Crystal	Symmetry	System	Theory	Remark	Result
silicon-doped wurtzite Al0.75Sc0.25N (18.8% of the cation sites) with 6.25% compensating cation vacancies	-	no applied stress, one SQS realization with cell contents Al24Sc12Si9N48	HSE06	not checked against measurements	cell length a 3.227 Å; unit-cell dimension along the c axis 4.844 Å
gas-phase reaction CrO2Cl2 + H2O → CrO2Cl(OH) + HCl	-	-	transition-state theory on PBE0-D3(BJ)	not checked against measurements; the barrier from the reactants' complex may be much higher	log10 of the reaction frequency per molecule (s⁻¹) in 100 Pa of co-reactant at 200 °C -5.7; log10 of the reaction frequency per molecule (s⁻¹) in 100 Pa of co-reactant at 300 °C -4.2; log10 of the reaction frequency per molecule (s⁻¹) in 100 Pa of co-reactant at 400 °C -3.1
SiO2/Si(001) interface (model 3)	-	Si dangling bond (backed by three Si, a centre of the Pb family) near the interface, 0.9 Å into the Si from interface 1, total charge 0, reaction: Si• + H2 → Si-H + H	r²SCAN	one path at one site in one model; the released atom ends up bonded, not free; the same calculation in HSE06 missed its lab check	forward barrier height 1.14 eV; ETS − EFS 0.67 eV; total-energy change from initial to final state 0.48 eV
bare Cu(111)	-	reaction HfCp(NMe2)3 → C11H22HfN3* + H* (by C-H scission; HfCp(NMe2)3 = (cyclopentadienyl)tris(dimethylamido)hafnium) at a full inhibitor layer of CF3COOH (bound by CF3COOH → C2O2F3* + ½ H2; 6.1 per nm²), 1.48 nm² cell	r2SCAN+rVV10	not checked against measurements; a surface atom is drawn up, over an unknown barrier; the inhibitors move aside, over an unknown barrier	adsorbed-product state energy with respect to the isolated reactants 1.28 eV
Rh	Fm-3m	Ge on Rh's site	RPBE	the same calculation in PBEsol missed its lab check	Ω_rel 0.5 Å³; slope of the defect formation energy versus biaxial strain in the (111) plane (tensile positive) -10 meV/%; formation energy change per unit tensile strain under [100] uniaxial stress -3 meV/%
Ga dangling bond backed by two As atoms and one O atom near the Al2O3 interface with the cation-terminated (001) face of In0.5Ga0.5As	-	0.5 Å into the In0.5Ga0.5As from interface 2, the lower cation-terminated (001) face of In0.5Ga0.5As against Al2O3, total charge 0, reaction: Ga-H + HF → Ga-F + H2	HSE06	one path at one site in one model; not checked against measurements	forward barrier height 0.17 eV; ETS − EFS 0.80 eV; total-energy change from initial to final state -0.62 eV
diamond cubic Si	Fd-3m	interstitial Pt, in the lowest form on its migration path	HSE06	the same calculation in r2SCAN missed its lab check	algebraically smallest eigenvalue of Pij, the elastic dipole tensor, in the 0 charge state (positive if the crystal expands) 7.6 eV; intermediate eigenvalue of the elastic dipole tensor in charge state 0 (positive for lattice expansion) 8.8 eV; maximum eigenvalue of the elastic dipole tensor Pij for q = 0 (positive = expansive) 8.8 eV
reaction SiF* → F* + Si* on Si-terminated C54-TiSi2(111) precovered with 8.8 Si per nm²	-	slab area 1.36 × 10⁻¹⁴ cm² per cell	harmonic transition-state theory on optB88-vdW//rev-vdW-DF2	the same calculation in rev-vdW-DF2 missed its lab check on clean surfaces' barriers	decadic logarithm of the forward rate coefficient in s⁻¹ at 200 °C 2.2; decadic logarithm of the forward rate coefficient in s⁻¹ at 300 °C 4.1; decadic logarithm of the forward rate coefficient in s⁻¹ at 400 °C 5.4; log10 of the reverse rate coefficient in s⁻¹ per surface site at 300 °C, for unit coverages of the reacting species 5.0
InGaZnO4 in a low-density amorphous state at 5.24 g/cm³	-	O atom (bonded to 3 Ga at 1.85 to 1.86 Å), defect-free, melt-quenched sample 3	r2SCAN with semicore states	such values missed their lab check; a learned potential made the glass	C_Q (e²qQ/h) of ¹⁷O 5.37 MHz
pyrrole adsorbed on amorphous Si3N4 with 4.3 NH2 and 4.3 NH per nm²	-	coverage 0.86 per nm², intact	r2SCAN+rVV10 in VASP	not checked against measurements; one small patch, and a learned potential made the glass; the surface is metastable, as it has a lower form	adsorption energy, defined as E(adsorbate/surface) − E(surface) − E(free adsorbate) -0.81 eV
MgO	Fm-3m	B on Mg's site next to N on O's site, in its lowest form at each charge	HSE06	not checked against measurements	relaxation volume in charge state -2 with the Fermi level at the valence band maximum 15.8 Å³; ΔV_rel (q = -2, EF = EC) -4.8 Å³; lowest (most negative or least positive) strain derivative of the formation energy among defect orientations, (001) biaxial tension, charge state -2, Fermi level at the valence band maximum -324 meV/%; largest (most positive) strain derivative of the formation energy among defect orientations, (001) biaxial tension, charge state -2, Fermi level at the valence band maximum -175 meV/%; strain sensitivity of the defect formation energy under [110] uniaxial tensile stress, signed minimum over orientations (q = -2, Fermi level at VBM) -155 meV/%; max ∂E_form/∂ε for [110] uniaxial stress, tension positive, maximum taken over orientations, charge state q = -2, εF = VBM -84 meV/%
isolated neutral P–Ca diatomic system	-	lowest electronic state found, relative to the separated-atom limit	scalar-relativistic MP2	not checked against measurements	potential energy of interaction with the atoms 1.6 Å apart 7.493 eV; potential energy of interaction with the atoms 1.8 Å apart 3.088 eV; potential energy of interaction with the atoms 2 Å apart 0.964 eV; potential energy of interaction with the atoms 2.2 Å apart -0.128 eV
gaseous C6H5NHSiH2OSiH2OSiH2OSiH2OH	-	-	ωB97X-D3(BJ)	-	dipole moment μ 2.01 D
MoO2Cl2 on CH3-precovered Mo(110) (7.1 CH3/nm²)	-	slab area 1.12 × 10⁻¹⁴ cm² per cell	rev-vdW-DF2	this method missed its lab check on clean surfaces	energy of adsorption (negative = exothermic) -2.80 eV
cubic AuAl2 intermetallic	Fm-3m, cubic	cleavage along the (110) plane, cubic fluorite lattice, fracture between atomic layers initially separated by 2.12 Å, both terminating layers containing gold and aluminum	RPBE on rescaled r2SCAN geometries	not checked against measurements	relaxed W_sep (1×1 cell, total for the two surfaces) 2.03 J/m²; rigid W_sep (both faces together, unrelaxed) 2.04 J/m²; σ_max of the rigid traction–separation curve (estimated at the r²SCAN peak position) 15.4 GPa
the reaction Ni(tmeda)Cl* → Ni(tmeda)* + Cl* on Al/Ni-terminated NiAl(110)	-	tmeda: tetramethylethylenediamine	harmonic transition-state theory on RPBE//rev-vdW-DF2	no saddle, as the path falls straight to the products	decadic logarithm of the forward rate coefficient in s⁻¹ at 200 °C 11.4; decadic logarithm of the forward rate coefficient in s⁻¹ at 300 °C 11.7; decadic logarithm of the forward rate coefficient in s⁻¹ at 400 °C 11.8; log10 of the reverse rate coefficient in s⁻¹ per surface site at 300 °C, for unit coverages of the reacting species 10.6
amorphous SiO2 film surface with an areal OH density of 4.1/nm²	-	reaction O-[C5H15N2Si]* + HfCl4 → O-HfCl3* + [C5H15N2Si]Cl at a full inhibitor layer of tris(dimethylamino)(methyl)silane (bound by SiMe(NMe2)3 + H* → SiC5H15N2* + C2H7N; 1.4 per nm²), 1.45 nm² of surface per supercell	HSE06-D3(BJ)//r2SCAN+rVV10	not checked against measurements; one patch of a glass that a learned potential made; other bonds change too; the slab has a lower form	adsorbed-product state energy with respect to the isolated reactants -1.08 eV; E(separated products) − E(separated reactants) -0.25 eV
sapphire (Al2O3)	-	interstitial Pt, lowest-energy structure taken separately for each charge	DD-r2SCAN	not checked against measurements	relaxation volume in charge state +1 with the Fermi level at the valence band maximum 20.8 Å³; ΔV_rel (q = +1, EF = EC) 28.8 Å³
gaseous NbF5(NH3)	-	name: amminepentafluoroniobium	PBE0-D3(BJ)//ωB97X-D3(BJ)	not checked against measurements	vertical IE 12.99 eV; adiabatic ionization energy (cation is a weakly bound complex of fragments) 10.40 eV; vertical electron affinity 0.57 eV; adiabatic EA 1.23 eV; VDE (anion) 1.93 eV
amorphous form of Ga2O3	-	hydroxyl's O at interstitial H (charge +1)	r2SCAN with a full core hole	such values missed their lab check; a learned potential made the glass; some sites include a lasting rearrangement of the glass	onset energy E_onset of the O K absorption edge at 0.25 Mb (average of 16 site values, 1 eV broadening, calibrated against the measured ZnO peak) 534.17 eV; photon energy at which the O K-edge absorption cross-section rises to 0.25 Mb (lowest of 16 sites, 1 eV broadening, calibrated on the experimental ZnO peak) 533.70 eV; highest O K-edge XAS onset energy among 16 sites (at a cross section of 0.25 Mb, broadened by 1 eV, aligned to the experimental ZnO peak) 534.59 eV; O K-edge NEXAFS onset scatter (1σ, N = 16 sites) 0.27 eV; O K-edge XAS centroid (528–548 eV, 1 eV broadening, calibrated to the measured ZnO peak, averaged over 16 sites) 539.69 eV; O K-edge absorption centroid (528–548 eV, 1 eV broadening, calibrated to the measured ZnO peak, minimum over 16 sites) 539.29 eV
bimolecular gas-phase exchange Ga(C2H5)3 + Al(CH3)3 → Ga(C2H5)2(CH3) + Al(C2H5)(CH3)2	-	-	ωB97X-D3(BJ)	-	Ga-C bond length in the first product (bond formed by the reaction) 1.97 Å; Mayer bond index for the Ga-C bond formed in the first product 1.05; Hirshfeld partial charge on the Ga atom of the first product 0.51 e; r(Al–C) for the bond formed in the second product 1.96 Å; Mayer bond order of the second product's new aluminum–carbon bond 1.01; Hirshfeld atomic charge of Al in the second reaction product 0.58 e
a free-standing (111) film of 5 cation layers cut from monoclinic (P21/c) HfO2	-	with 4 HF taken up on each face per 49 Å² cell	one-shot HSE06 on r2SCAN+rVV10 orbitals and geometries	not checked against measurements	E_surf (mean of both faces, relative to the crystal and free HF at 0 K) -0.78 J/m²; relative energy ΔE taking the bulk m-phase (P21/c) and isolated HF at 0 K as zero -235.5 meV per cation; average adsorption energy E_ads per HF molecule, referenced to the clean slab (negative if favourable) -1.613 eV
aqueous cleavage of the Si-N bond of Si(NHSiH3)2F-NHSiH3 (a cluster model of silicon nitride) by HO2⁻ (keeping its O-O bond)	-	associative pathway, 3 additional explicit waters, etchant concentration 1 mol/L	r2SCAN-D4/SMD//B3LYP-D4	this method missed its lab check	reactant-complex free energy at 25 °C, referenced to the free reactants 15.0 kJ/mol; first transition-state free energy referenced to the reactants at infinite separation (silicon–oxygen bond formation, 25 °C) 27.4 kJ/mol; free-energy difference at 25 °C (first intermediate, an adduct, minus separated reactants) -19.8 kJ/mol; G(INT2, adduct) − G(separated reactants) at 25 °C 14.1 kJ/mol; relative Gibbs energy of TS3 (Si-N scission, 25 °C, separated reactants = 0) 17.5 kJ/mol; ΔG(separated reactants → product complex) at 25 °C -36.8 kJ/mol
Sc-doped polar orthorhombic Hf0.5Zr0.5O2 (Pca2₁) with Sc on 6.25% of cation sites and charge-compensating vacancies on 1.56% of O sites	-	no applied stress, one SQS realization with cell contents Hf15Zr15Sc2O63	HSE06	not checked against measurements	calculated Eg (counting any defect levels) 5.10 eV